DFT results

1. As3 Ba4 Mg4 O2 P1 (Amm2, No. 38): PBEsol enthalpy of mixing ΔH$_{mix}$ from the I4/mmm end members Ba$_2$Mg$_2$As$_2$O and Ba$_2$Mg$_2$P$_2$O 1.935 meV/atom